DFT results

crystal  space group  case  method  remark  result
Ba3Se2Te  P-3m1  -  PET-OMAD-S (machine-learned potential)  -  softest optical mode frequency at q = 0 (negative if unstable) 57.11 cm⁻¹; average κ_L at room temperature 3.747 W/(m K); phonon thermal conductivity κ_ph in the plane normal to c at room temperature 3.669 W/(m K); κ_L,c(300 K) 3.904 W/(m K); average κ_L at room temperature (isotopically pure) 3.793 W/(m K)
ZrSi2-type HfSi2  -  +0.5% (010) biaxial strain  PBEsol  without LO-TO splitting  highest optical phonon frequency at Γ 438 cm⁻¹
SrCu2P4  I4/mmm  -  PBEsol  without LO-TO splitting  highest optical phonon frequency at Γ 498 cm⁻¹
TaTiSi  I4/mmm  -  HSE03  -  DOS within ~0.2 eV of E_F 0.454 states/eV per atom
In2BNP2  Cm  uniaxial ε_[001] = -2.25%, ε_⊥ = 0  revTPSS  -  theoretical bandgap energy 0.00 eV
LiCuP2  C2/m  -  r2SCAN  -  atomic volume 17.8 Å^3/atom
V3N  P6_322  -  r2SCAN  without LO-TO splitting  highest optical phonon frequency at Γ 682 cm⁻¹
Cu2As  Fm-3m  -  AM05  -  E_form 0.07 eV atom⁻¹
LuCoIn5  P4/mmm  -  HSE06  -  bulk elastic modulus 77 GPa
ZrSnS2Te2  P3m1  -1.5% strain applied along the [11-20] axis  r²SCAN+D3(BJ)  -  softest optical mode frequency at q = 0 (negative if unstable) 20.35 cm⁻¹
LaFeGe3  I4mm  -2.25% (001) biaxial strain  optB88-vdW  -  DOS within ~0.2 eV of E_F 0.506 states/eV per atom; strain-induced change in total energy 11.62 meV atom⁻¹; mean in-plane stress (negative in compression) -4.426 GPa
Bi2STeCl2  P3m1  -  LDA  -  atomic volume 28.6 Å^3/atom
MgZn5Se6  P3m1  -  AM05  -  electron band mass 0.11 m0
Ge2Si3C2  R3m  P = 2 GPa  r²SCAN+SOC  -  DOS within ~0.4 eV of E_F 0.131 states/eV per atom
ordered W0.375Mo0.625  C2  -  HSE06  -  DOS within ~0.2 eV of E_F 0.427 states/eV per atom
TiZrGe  Ima2  -  MACE-MPA-0 (machine-learned potential)  -  Hill-averaged shear modulus G_H 60.85 GPa; modulus of elasticity (Hill average) 154.5 GPa; Hill-averaged Poisson ratio 0.269; longitudinal sound velocity v_l (polycrystalline) 5.473 km/s; speed of sound (shear waves, polycrystal) 3.075 km/s; Debye temperature from elastic constants 387.2 K
Cd2STe  Pmn21  at 1.5 GPa  HSE06  -  cell parameter a 4.354 Å; length of lattice vector b 8.757 Å; unit-cell parameter c 6.110 Å; D_calc 5.481 g/cm³; avg. NN distance r_NN 2.597 Å; minimum first-shell distance around Cd 2.526 Å
CsClF6  R-3m  -2% uniaxial strain along [11-20]  r²SCAN+rVV10  -  strain-induced change in total energy 0.318 meV atom⁻¹; uniaxial stress (tension positive) -0.327 GPa
NbSnS2Se2  P-6m2  -  HSE06+D3(BJ)  -  DOS within ~0.2 eV of E_F 0.440 states/eV per atom
Cd2Hg2SSeTe2  Cmm2  -  LDA  -  Hill-averaged shear modulus G_H 14.24 GPa; modulus of elasticity (Hill average) 39.14 GPa; maximum zone-centre vibrational frequency of the computational cell 253.1 cm⁻¹; Hill-averaged Poisson ratio 0.375; longitudinal sound velocity v_l (polycrystalline) 3.208 km/s; speed of sound (shear waves, polycrystal) 1.435 km/s
SnMgSe2  P6_3mc  +1.6% strain applied along the [1-100] axis  DD-PBE0  -  theoretical minimum vertical band gap 2.127 eV
spinel CdIn2O4  -  +2.4% biaxial strain in (111), no Poisson relaxation  r²SCAN+rVV10  -  theoretical bandgap energy 1.32 eV
Ni2Cu2Al  I4/mmm  +2% (001) biaxial strain  PBEsol  without LO-TO splitting  highest optical phonon frequency at Γ 328 cm⁻¹
Rb3AuI2  Immm  -  PET-MAD-S 1.6 (machine-learned potential)  -  softest optical mode frequency at q = 0 (negative if unstable) 28.45 cm⁻¹